First-principles data

Crystal; System; Functional; Length of the newly formed Cl-La bond in the product [angstrom]
LaF3(0001); ligand transfer F* + GaCl3 → Cl* + GaFCl2, which hands Cl to a top La atom (originally bonded to 9 F), 1.33 nm² cell; r²SCAN+rVV10; 3.11